formula & symmetry & system & method & states at Fermi level [per eV per atom] \\
\hline
N$_{12}$PdZr$_{23}$ & Pmm2 & nonmagnetic calculation & r2SCAN & 0.487 \\